DFT results

1. alpha-quartz SiO2 (space group P3221), Cr on Si's site, in its lowest form at each charge: DFT-HSE06 (remark: the supercell may bias an open shell's anisotropy; not checked against measurements) slope of the formation energy with tensile biaxial strain in the (001) plane (charge -1, Fermi level at the valence band top) -85 meV/%, slope of the formation energy with tensile strain under uniaxial stress along [100] (charge -1, Fermi level at the valence band top, minimum over orientations) -58 meV/%, slope of the formation energy with tensile strain under uniaxial stress along [100] (charge -1, Fermi level at the valence band top, maximum over orientations) -6 meV/%
2. otherwise H-saturated Si(110), reaction SiH3* + H* → SiH2* + H2(g) (elimination from an adsorbed fragment; the group's H leaves with the other site's H) at two bonded surface atoms (Si-SiH3 and Si-H), surface supercell of 1.25 nm²: RPBE//r2SCAN+rVV10 (remark: not checked against measurements; the path's product lies well above the lowest) reaction energy (to the separated products) 2.18 eV, reaction energy (to the adsorbed products, before desorption) 2.20 eV, desorption energy of the gaseous product -0.02 eV
3. low-density a-InGaZnO4 (ρ = 4.75 g/cm³), Zn atom (with a share of the trapped electrons; neighbours O at 1.91, 2.00 and 2.12 Å; nearest metal In at 2.63 Å; 4.03 Å from the defect) at interstitial H (charge -1; as a hydroxyl; nearest metals Zn at 2.4 Å, In at 2.7 Å, Ga at 3.0 Å, Zn at 3.4 Å and Zn at 4.0 Å): r2SCAN ΔSCF (remark: not checked against measurements; a learned potential made the glass; metals trap two of the electrons, and in HSE06 such forms are almost never as stable as charge +1; includes a lasting rearrangement of the glass; without the cell's charged background, about 0.2 eV higher per unit of positive charge) core-level Zn 2p binding-energy shift (relative to its element's mean in the defect-free film) -0.07 eV
4. near-interface Ge vacancy in SiO2/Si0.75Ge0.25(001) (Si0.75Ge0.25 pseudomorphic to Si), z = 0.5 Å into Si0.75Ge0.25, with z = 0 at interface 1, site surrounded by 1 Ge and 3 Si nearest neighbours: DFT-r2SCAN (remark: one site in one model; one charge is only metastable; includes a wider rearrangement of the stack; the same calculation in HSE06 missed its lab check) transition level above valence band of Si0.75Ge0.25 (0/-1) 1.24 eV
5. NH2/NH-terminated β-Si3N4(0001) (6.0 and 6.0 nm⁻², respectively), etch step (*N)2(*NH)SiF + HF(g) → (*N)(*NH)SiF2 + *NH (HF breaking the Si-N back bond (to *N), with a neighbouring group of the surface as the proton's relay), cell area 1.50 nm²: rev-vdW-DF2//r2SCAN+rVV10 (remark: not checked against measurements) adsorption energy before reaction (negative if bound) -0.74 eV, reaction energy (from the separated reactants to the product) 0.23 eV, reaction energy (from the separated reactants to the product, at the best site found) -0.18 eV
6. single Ru atom adsorbed on the Cu(110) surface at a biaxial tensile strain of 1.5%: r2SCAN+rVV10 (remark: not checked against measurements; the adatom is metastable, as it's lower once it enters or rearranges the surface) hopping diffusion barrier in the easiest direction 0.473 eV, hopping diffusion barrier in the second easiest direction 1.854 eV, barrier for exchange with a surface atom 0.439 eV
7. the reaction Ru(dmpd)2(g) + 9 H2(g) → Ru(s) + 4 C2H4(g) + 6 CH4(g), dmpd: 2,4-dimethylpentadienyl: CCSD(T) with measured sublimation enthalpies reaction enthalpy at 298 K -4.01 eV
8. surface reaction cyclo[CH(SiCl)CHCHCHCH]* → cyclo[CH(Si)CHCHCHCH]* + Cl* on a δ-Ni2Si(100) surface terminated by Ni (axes chosen so that b < a < c): harmonic transition-state theory on optB88-vdW//rev-vdW-DF2 (remark: the same calculation in rev-vdW-DF2 missed its lab check on barriers; no saddle, as the path falls straight to the products) log10 of the forward rate constant in s⁻¹ (200 °C) 12.1, log10 of the forward rate constant in s⁻¹ (300 °C) 12.2, log10 of the forward rate constant in s⁻¹ (400 °C) 12.2, log10 of the backward rate constant in s⁻¹ (300 °C, per site at unit coverages) 9.9
9. bare (111) facet of bixbyite-structured In2O3, ligand transfer O* + NbF5 → O-NbF4* + F*, which hands F to a top In atom (originally bonded to 5 O), cell area 1.78 nm²: transition-state theory on ωB97M-V//r2SCAN+rVV10 (remark: not checked against measurements; a higher saddle may lie on the way) log10 of the rate constant of crossing the barrier in s⁻¹ (from the adsorbed state, 150 °C) 0.0, log10 of the rate constant of crossing the barrier in s⁻¹ (from the adsorbed state, 250 °C) 2.4, log10 of the rate constant of crossing the barrier in s⁻¹ (from the adsorbed state, 350 °C) 4.0
10. amorphous In-Ga-Zn oxide (In:Ga:Zn = 3:1:2), In atom (bonded to 6 O; 3.69 Å from the defect) at interstitial H (charge -1; as H on metal; nearest metals In at 1.7 Å, In at 3.1 Å, In at 3.3 Å, Ga at 3.6 Å and Zn at 3.7 Å): DFT-r2SCAN (remark: such values missed their lab check, which had only other elements; a learned potential made the glass; usually not the lowest form at this charge) quadrupole coupling C_Q of ¹¹⁵In 224 MHz, field-gradient asymmetry η 0.82
11. gaseous tBuCl, name: tert-butyl chloride: ωB97M-V without VV10//ωB97X-D3(BJ) dipole moment 2.18 D, mean static electronic polarizability 9.95 Å³
12. amorphous HfO2 with 6.7×10¹⁴ OH/cm², reaction OH* + tBuCOOH → O2CtBu* + H2O (tBuCOOH = pivalic acid), supercell area 1.19 nm², p_gas = 10 Pa: transition-state theory on r2SCAN+rVV10 (remark: this method missed its lab check on sticking probabilities; an upper limit; no saddle was found; one patch of a glass that a learned potential made; with estimated vibrations) log10 of the reaction probability per collision (250 °C) 0.0
13. near-interface Ga dangling bond backed by three N, SiO2 on the polar faces of GaN, 0.7 Å into the GaN from interface 1, the Ga face, (0001), of GaN against SiO2, total charge 0, reaction: Ga-H + H′2 → Ga-H′ + HH′: r2SCAN + transition-state theory with a kT/h prefactor (remark: one path at one site in one model; an end point may not be fully relaxed; more than one step, with one saddle converged; not checked against measurements) log10 of the zero-point-corrected forward rate per second (at 125 °C) 4.6, log10 of the zero-point-corrected forward rate per second (at 400 °C) 8.2
14. TiO2:Ga (rutile, 2 Ga_Ti + 1 V_O in 8 f.u.), most energetically favorable configuration examined, (101) film epitaxially constrained to the MoO2 lattice, symmetry P1, ideal rutile parent-cell axes: DFT-PBEsol (remark: not checked against measurements; for one orientation of the dopants; undoped rutile TiO2 comes out much too soft; includes local shifts around the defects) mean polar displacement of Ti along a 0.083 Å, mean polar displacement of Ti along b 0.024 Å, mean polar displacement of Ti along c 0.087 Å, ionic polarization from formal charges 14.0 μC/cm²
15. an isolated pair of neutral C and Al atoms, lowest electronic state found, relative to the separate atoms: scalar-relativistic CCSD(T) (remark: not checked against measurements) interaction energy (1.3 Å apart) 4.618 eV, interaction energy (1.4 Å apart) 1.605 eV, interaction energy (1.5 Å apart) -0.373 eV, interaction energy (1.6 Å apart) -1.821 eV
16. the reaction N2* → 2 N* on Si/Ti-terminated C54-TiSi2(131) (axes a < b < c): r2SCAN+rVV10//rev-vdW-DF2 (remark: not checked against measurements) reaction energy (each species adsorbed separately) -2.70 eV